First-principles data

- indium at a Σ = 27 (115)[1-10] symmetrical tilt boundary in an fcc copper bicrystal, Cu-site substitution at the site of greatest compression, GB area per solute 1.00 nm²: r2SCAN (remark: this method missed its lab check) energy of the segregated solute minus that of the solute on a substitutional site in bulk Cu 0.30 eV